Task: estimate the HSE06 hybrid DFT result for Ca on Ga's site next to Mn on Ga's site in wurtzite GaN (P63mc) (net spin 2 μB at charge +1 and 3 μB at charge 0) (remark: such values missed their lab check).
Answer: structural relaxation energy of the q = +1 state from the atomic positions of the q = 0 state 0.64 eV, Huang–Rhys S of the final charge state +1 after a vertical transition at the geometry of charge state 0 12, effective phonon energy at charge +1, +1/0 configuration coordinate 50 meV, structural relaxation energy of the q = 0 state from the atomic positions of the q = +1 state 0.75 eV, Huang–Rhys S of the final charge state 0 after a vertical transition at the geometry of charge state +1 14 and effective phonon energy at charge 0, +1/0 configuration coordinate 50 meV

Task: estimate the HSE06 hybrid DFT result for the (Mg(Si) + Be(Si)) complex in 4H-SiC (on two quasi-cubic Si lattice sites, total spin moment 0 μB in the -2 charge state and 1 μB in the -3 charge state, a metastable rather than ground state in the -3 charge state) (remark: the spin is unsure; the pair isn't bound at some charges; such values missed their lab check).
Answer: structural relaxation energy of the q = -2 state from the atomic positions of the q = -3 state 0.39 eV, Huang–Rhys S of the final charge state -2 after a vertical transition at the geometry of charge state -3 8.9, effective phonon energy at charge -2, -2/-3 configuration coordinate 37 meV, structural relaxation energy of the q = -3 state from the atomic positions of the q = -2 state 0.63 eV, Huang–Rhys S of the final charge state -3 after a vertical transition at the geometry of charge state -2 11 and effective phonon energy at charge -3, -2/-3 configuration coordinate 53 meV

Task: estimate the DD-r2SCAN result for an Al(Hf) center in ordered Hf0.5Zr0.5O2 (Pc, No. 7) (spin-polarized, total moment 1 μB at charge state 0 and 0 μB at charge state -1) (remark: the same atoms are lower as another defect; such values missed their lab check).
Answer: structural relaxation energy of the q = 0 state from the atomic positions of the q = -1 state 1.35 eV, Huang–Rhys S of the final charge state 0 after a vertical transition at the geometry of charge state -1 39, effective phonon energy at charge 0, 0/-1 configuration coordinate 30 meV, structural relaxation energy of the q = -1 state from the atomic positions of the q = 0 state 1.55 eV, Huang–Rhys S of the final charge state -1 after a vertical transition at the geometry of charge state 0 40 and effective phonon energy at charge -1, 0/-1 configuration coordinate 34 meV

Task: estimate the HSE06 hybrid DFT result for N on O's site next to interstitial Li in alpha-quartz SiO2 (P3221) (net spin 1 μB at charge -1 and 0 μB at charge -2, in a metastable form at charge -1) (remark: one charge is never the lowest (negative U); the pair isn't bound at some charges; such values missed their lab check).
Answer: structural relaxation energy of the q = -1 state from the atomic positions of the q = -2 state 2.29 eV